Calculated properties

Sc3ZnAl (space group Cmcm); r²SCAN; magnetization M: 0.26 Bohr magnetons per atom
PdYbAs (space group P-62m); r²SCAN; magnetization M: 0.13 Bohr magnetons per atom
VRhNiS<sub>4</sub> (space group Imma); r²SCAN; magnetization M: 0.03 Bohr magnetons per atom
Fe6Ge2N (space group P4/mmm); r²SCAN; magnetization M: 0.70 Bohr magnetons per atom
Au<sub>4</sub>Cu<sub>5</sub>Rh (space group P4/mmm); r²SCAN; magnetization M: 0.00 Bohr magnetons per atom
RbRh(PO4)2 (space group C2/m); r²SCAN; magnetization M: 0.00 Bohr magnetons per atom
NiLiNa<sub>2</sub>Cl<sub>6</sub> (space group P1); r2SCAN+U; magnetization M: 0.10 Bohr magnetons per atom
AlEu<sub>2</sub>SbO<sub>7</sub> (space group Imma); r²SCAN; magnetization M: 1.09 Bohr magnetons per atom